{"compound": "Sc5Rh", "space_group": "C2/m", "method": "GGA-PBEsol", "Debye temperature (elastic) [K]": 352.0}
{"compound": "Hf2ZrTiO8", "space_group": "Cmm2", "method": "GGA-PBEsol", "Debye temperature (elastic) [K]": 551.9}
{"compound": "KBa2InBr6", "space_group": "R3", "method": "GGA-PBEsol", "Debye temperature (elastic) [K]": 98.29}
{"compound": "AgIn2NiBiSb", "space_group": "C2", "method": "GGA-PBEsol", "Debye temperature (elastic) [K]": 160.0}
{"compound": "AgInSnTe4", "space_group": "I-4", "method": "LDA", "Debye temperature (elastic) [K]": 171.1}
{"compound": "In3AlAs2Sb2", "space_group": "Cmm2", "method": "SevenNet-l3i5 (machine-learned potential)", "Debye temperature (elastic) [K]": 199.5}
{"compound": "Ge6S2Te3Se", "space_group": "Cm", "method": "GGA-PBEsol", "Debye temperature (elastic) [K]": 264.4}
{"compound": "Cu2ZnGeSe2Te2", "space_group": "Fmm2", "method": "GGA-PBEsol", "Debye temperature (elastic) [K]": 241.6}
{"compound": "Rb2ZnO2", "space_group": "I4/mmm", "method": "GGA-PBEsol", "Debye temperature (elastic) [K]": 211.2}
{"compound": "ordered Ta0.5Nb0.5C", "space_group": "Pmmn", "method": "GGA-PBEsol", "Debye temperature (elastic) [K]": 650.3}
{"compound": "Mg2Zn2Se3Te", "space_group": "R3m", "method": "GGA-PBEsol", "Debye temperature (elastic) [K]": 238.0}
{"compound": "MgP2O6", "space_group": "P-31m", "method": "GGA-PBEsol", "Debye temperature (elastic) [K]": 869.1}
{"compound": "BaPtZn2", "space_group": "R-3m", "method": "HSE", "Debye temperature (elastic) [K]": 168.8}
{"compound": "AgPSe", "space_group": "Pnma", "method": "GGA-PBEsol", "Debye temperature (elastic) [K]": 207.1}
{"compound": "SrAg2Zn", "space_group": "R3m", "method": "GGA-PBEsol", "Debye temperature (elastic) [K]": 186.7}
{"compound": "ordered Si0.5Ge0.125Sn0.375", "space_group": "Amm2", "method": "GGA-PBEsol", "Debye temperature (elastic) [K]": 323.2}
{"compound": "MgIn2SnN4", "space_group": "I-42m", "method": "GGA-PBEsol", "Debye temperature (elastic) [K]": 412.4}
{"compound": "ZnSiO3", "space_group": "P-1", "method": "HSE", "Debye temperature (elastic) [K]": 416.2}
{"compound": "MoNi2", "space_group": "P6/mmm", "method": "GGA-PBEsol", "Debye temperature (elastic) [K]": 475.5}
{"compound": "Zr4AuCu", "space_group": "Cmmm", "method": "GGA-PBEsol", "Debye temperature (elastic) [K]": 276.7}
{"compound": "Ni2Ta4S7O5", "space_group": "Amm2", "method": "MACE-MPA-0 (machine-learned potential)", "Debye temperature (elastic) [K]": 228.6}
{"compound": "AuAlS2", "space_group": "R-3m", "method": "GGA-PBEsol", "Debye temperature (elastic) [K]": 276.9}
{"compound": "ZnTiO3", "space_group": "Cmc21", "method": "rigid-ion Morse (force field)", "remark": "doubtful: it relaxed to a cell whose proportions differ from the given one's by over 8%", "Debye temperature (elastic) [K]": 621.4}
{"compound": "TaNiSi", "space_group": "F-43m", "method": "GGA-PBEsol", "Debye temperature (elastic) [K]": 382.2}